B2GP-PLYP-D3(BJ)//ωB97X-D3(BJ) predicts that gaseous Co(CF3)(CO)4 (name: tetracarbonyl(trifluoromethyl)cobalt) (remark: not checked against measurements; the double hybrid and the other functionals disagree; spin-contaminated) has a vertical first electron affinity of -0.80 eV, an EA (adiabatic) of 0.10 eV and a vertical detachment energy of the anion of 1.57 eV.